First-principles data

crystal; symmetry; case; method; remark; formation energy [eV]
Y4SiSe3; I4/mmm; neutral Si vacancy, 32-atom cell, from the pure elements; DFT (LDA); doubtful: it includes the strain energy of another functional's geometry; 2.82
orthorhombic CaCoOS; Cmc21, no. 36; neutral H in an interstitial position, 32-atom cell, chemical potentials of the pure elements; DFT-HSE06; -; 0.97
monoclinic CrWN2; Cm, no. 8; neutral interstitial N, 32-atom cell, chemical potentials of the pure elements; DFT-r2SCAN; doubtful: it includes the strain energy of another functional's geometry; 4.49
tetragonal In3Ga3Al2P8; P-4, no. 81; neutral Ga-on-In antisite (site 2 of 2), 32-atom cell, chemical potentials of the pure elements; DFT-HSE06; doubtful: it includes the strain energy of another functional's geometry; -0.33
monoclinic In5As3S3; Pm, no. 6; neutral S vacancy (2-fold site), 33-atom cell, chemical potentials of the pure elements; DFT-PBEsol; -; 1.03
tetragonal Mg3HfZr12; P4/mmm, no. 123; neutral Hf-on-Mg antisite (site 2 of 2), 32-atom cell, chemical potentials of the pure elements; DFT-PBEsol; -; 0.26
tetragonal SrRh2SiGe; I4mm, no. 107; neutral Ge vacancy, 25-atom cell, chemical potentials of the pure elements; r²SCAN+SOC; -; 2.75
TiSn3S6Se2; P3m1; neutral S vacancy (site 4 of 6), 36-atom cell, from the pure elements; r²SCAN+rVV10; -; 1.62
tetragonal La8PtGe5; I-4, no. 82; neutral Ge vacancy (site 2 of 2), 28-atom cell, chemical potentials of the pure elements; r²SCAN+SOC; doubtful: it includes the strain energy of another functional's geometry; 2.60
trigonal SnPt3Se8; P-3m1, no. 164; neutral Se vacancy (site 1 of 4), 36-atom cell, chemical potentials of the pure elements; PET-OMAD-S (machine-learned potential); doubtful: it includes the strain energy of another functional's geometry; 1.98
YZr5Zn6; Immm; neutral Zn-on-Zr antisite (site 2 of 3), 24-atom cell, from the pure elements; SevenNet-0 (machine-learned potential); -; 0.44
tetragonal CuCd6InO8; P-42m, no. 111; neutral Li in an interstitial position, 32-atom cell, chemical potentials of the pure elements; MACE-MPA-0 (machine-learned potential); doubtful; -1.67
tetragonal AlTiTaO6; P42nm, no. 102; neutral Ta-on-Al antisite, 36-atom cell, chemical potentials of the pure elements; DFT-r2SCAN; -; 1.92
NaAuO2; Cmcm; neutral Au vacancy, 48-atom cell, from the pure elements; DFT-PBEsol; -; 3.00
Ca6ZrSe8; Fm-3m; neutral Se vacancy (6-fold site), 30-atom cell, from the pure elements; DFT (LDA); doubtful: it includes the strain energy of another functional's geometry; 4.66
tetragonal CrPdAu2; P4/mmm, no. 123; neutral Pd-on-Cr antisite, 32-atom cell, chemical potentials of the pure elements; SevenNet-l3i5 (machine-learned potential); -; -0.87